First-principles data

* Ag11CuSn3Sb (silver copper tin antimonide) (Pmm2), neutral Ag-site vacancy (V_Ag) (site 6 of 6), supercell size: 32 atoms, reference: pure elements: PBEsol formation energy 0.52 eV